First-principles data

ZrS₂Br₂ (C2/m) (biaxial ε_∥ = -1%, (001) plane) was studied in r²SCAN+D3(BJ), where its calculated min. direct gap equals 1.716 eV.

CaPb2SnTe4 (P2/m) (-1.2% uniaxial strain along [001]) was studied in optPBE-vdW, where its calculated min. direct gap equals 0.726 eV.

Within optB88-vdW, Cs₂GeF₂Cl₄ (I4/mmm) (4 GPa) is found to have a calculated min. direct gap of 1.791 eV.

Within optB88-vdW, RbCa₂TaO₅ (Immm) is found to have a calculated min. direct gap of 3.245 eV.

Within HSE12s, Sr₂AlO₃H (I4mm) (6 GPa) is found to have a calculated min. direct gap of 6.289 eV.

Within r²SCAN, trigonal silver(I) dicyanamide (+2.25% [0001]/[112̄0] shear strain) is found to have a calculated min. direct gap of 3.678 eV.

Within HSE06, ScAl₂N₃ (P6̄m2) (+1.5% uniaxial deformation along [11̄00]) is found to have a calculated min. direct gap of 3.688 eV, an E_strained − E_unstrained of 1.499 meV atom⁻¹ and a uniaxial stress (+ tensile, − compressive) of 2.691 GPa.

In experiments on unstrained ZnO (wurtzite, P63mc), the band gap is 3.2 eV. Within DD-r²SCANH, rock-salt ZnO (Fm-3m) (+1.5% uniaxial strain along [001], other dimensions held) is found to have a calculated min. direct gap of 4.244 eV.